Computed values

According to DFT-r2SCAN, the (011) surface of Y6Se2S in P21/c has a work function φ of 3.3 eV.

At the r2SCAN+rVV10 level, the (041) facet of TaTe<sub>5</sub> in Cmcm, orthorhombic shows a work function φ of 4.4 eV.

At the DFT-r2SCAN level, the (210) surface of MnNiSn in F-43m shows a work function φ of 4.3 eV.

According to DFT-r2SCAN, the (110) facet of Hf<sub>5</sub>Ru<sub>3</sub> in P4/mmm, tetragonal has a work function φ of 4.2 eV.

According to DFT-r2SCAN, the (103) facet of Y<sub>3</sub>GeSe<sub>2</sub> in Immm, orthorhombic has a work function φ of 3.0 eV.

According to DFT-r2SCAN, the (001) surface of NaNi4H8 in C2/m (no spin) has a work function φ of 1.5 eV.

At the r2SCAN+D4 level, the (0001) facet of Th<sub>2</sub>SeI<sub>2</sub> in R-3m, rhombohedral shows a work function φ of 3.3 eV.

At the DFT-r2SCAN level, the (101) facet of Zr<sub>3</sub>Si in P4<sub>2</sub>/n, tetragonal shows a work function φ of 3.5 eV.

According to DFT-r2SCAN, the (101) facet of Pr<sub>2</sub>Pt<sub>4</sub>Al<sub>3</sub> in Cmce, orthorhombic has a work function φ of 4.0 eV.

At the DFT-r2SCAN level, the (041) facet of Fe<sub>5</sub>Co in Cmmm, orthorhombic shows a work function φ of 4.1 eV.

At the DFT-r2SCAN level, the (321) facet of MnFe<sub>3</sub> in Pm-3n, cubic shows a work function φ of 4.2 eV.

According to r2SCAN+rVV10, the (10-11) facet of NaCu<sub>2</sub>Te<sub>2</sub> in P-3m1, trigonal has a work function φ of 4.8 eV.

According to DFT-r2SCAN, the (100) facet of Sc<sub>2</sub>Hf<sub>3</sub>Ge<sub>4</sub> in P2<sub>1</sub>/c, monoclinic has a work function φ of 4.8 eV.

According to DFT-r2SCAN, the (101) facet of Sc<sub>2</sub>NiGa<sub>8</sub> in P4/mmm, tetragonal (treated as non-magnetic) has a work function φ of 4.1 eV.

At the DFT-r2SCAN level, the (111) facet of Mn<sub>7</sub>Pd<sub>9</sub> in I4/mmm, tetragonal shows a work function φ of 4.6 eV.

At the DFT-r2SCAN level, the (10-10) surface of Dy2Fe14Al3 in R-3m shows a work function φ of 3.9 eV.